Calculated properties

Compound	Case	Method	Remark	¹⁷O quadrupole coupling constant [MHz]
ferroelectric orthorhombic HfO₂	N_O–Hᵢ center, charge -1, spin 1/2, on the O site with 3 Hf at a mean 2.10 Å, about C1 symmetry, nucleus: O with 1 H at 2.00 Å and 4 Hf at 2.12 to 2.24 Å, 2.21 Å from the atom with the most spin	DD-PBE0 on HSE06 geometries	this charge is never the stable one; the electron may be partly the host's own; the sign means little, as η is near 1	1.08